First-principles data

hafnium dioxide (HfO2) [Pca21], Sc_Hf–v_O, charge +2, spin 1/2, on the O site with 3 Hf at a mean 2.10 Å, about C1 symmetry by r2SCAN on HSE06 geometries (remark: the electron may be partly the host's own) → total net spin on hafnium atoms -0.03 electrons, total net spin on oxygen atoms 1.04 electrons, total net spin on scandium atoms -0.01 electrons